When Sr replacing Ga in wurtzite GaN (total magnetization (μB): 2 for q = +1, 1 for q = 0) is calculated with HISS (remark: this method missed its lab check), the ε(0/1+) − E_v is 0.65 eV and the E_c − ε(0/1+) is 3.41 eV.
We ran transition-state theory on rev-vdW-DF2//r2SCAN+rVV10 on the reaction [C5H7O2]* + HfCp(OMe)3 → OMe* + [C5H7O2]Hf(C5H5)(OMe)2 (HfCp(OMe)3 = (cyclopentadienyl)trimethoxohafnium) at a full inhibitor layer of acetylacetone (enol) (bound by Hacac + NH2* → C5H7O2* + NH3; 3.4 per nm²), less one molecule per cell, on a-Si3N4 with an areal density of 4.3 per nm² for NH2 and 4.3 per nm² for NH (supercell area 1.16 nm², p_gas = 10 Pa) (remark: not checked against measurements; an unconfirmed saddle; its edge-sharing tetrahedra may be unusually reactive; one patch of a glass that a learned potential made; the slab has a lower form; with estimated vibrations) and found that its lg(k/s⁻¹) for the reaction starting from the adsorbed state, 250 °C is -13.7.